First-principles data

We ran r2SCAN+rVV10 on the reaction Al* + 3 F* + SiI4(g) → Al vacancy + AlF2I(g) + SiFI3(g) at a top Al atom (originally bonded to 5 F) on α-AlF3(11-20) (1.39 nm² cell) (remark: this method missed its lab check on which materials etch) and found that its overall reaction energy, normalised to the number of atoms removed is 4.03 eV. We ran r2SCAN+rVV10 on the reaction Zr* + 4 F* + 3 SiI4(g) → ZrFI3(g) + 3 SiFI3(g) at the added Zr atom (originally bonded to 6 F) on β-ZrF4(100) bearing one additional ZrF4 unit (surface unit cell of 1.54 nm²) (remark: this method missed its lab check on which materials etch) and found that its overall reaction energy, normalised to the number of atoms removed is 1.20 eV. We ran ωB97M-V//r2SCAN+rVV10 on the reaction Ga* + 3 F* + 2 PEt3(g) → Ga vacancy + GaF3(PEt3)2(g) at a top Ga atom (originally bonded to 5 F) on (01-12) GaF3 at the fivefold site (surface unit cell of 2.01 nm²) (remark: not checked against measurements) and found that its overall reaction energy, normalised to the number of atoms removed is 1.97 eV.